{"formula": "Ge6Si5Sn", "sg": "P3m1, trigonal", "xc": "DFT (LDA)", "remark": "doubtful: it includes the strain energy of another functional's geometry", "heat of formation [eV per atom]": 0.07}